First-principles data

crystal & space group & case & method & remark & result \\
\hline
H-covered Si(111) (one H on each first-layer Si) after incorporating 5.2 HF units per nm² of surface & - & recoil ejection of H from the surface, PKA: H with 1 H–Si bond to the surface, depth from topmost atom: 1.44 Å, direction: outward normal, cell: 1.15 nm², temperature: 0 K & DFT-r2SCAN & on a coarse k-mesh that may miss the band edges & theoretical slab Eg before the momentum kick 1.61 eV \\
initially clean GaAs(110) with 3.0 Cl atoms added per nm² & - & recoil ejection of GaCl from the surface, kick along the outward normal to the entire GaCl group with the ligands it shares with neighbours, 3 Ga–As and 1 Cl–Ga surface bonds, Ga 1.91 Å beneath the top atom, cell area 1.35 nm², 0 K & DFT-r2SCAN & on a coarse k-mesh that may miss the band edges & theoretical slab Eg before the momentum kick 1.63 eV \\
gallia (111) surface & C2/m & β-Ga2O3-type structure, axes b < c < a, β = 104°, 17.9 Å-thick slab relaxed in the 1×1 surface cell, cleaved across a 1.16 Å interplanar gap, O-terminated on both faces & DFT-r2SCAN & a lower structure may be missing; on a k-mesh that may miss the band edges & theoretical band gap Eg of the slab (surface states included) 1.90 eV \\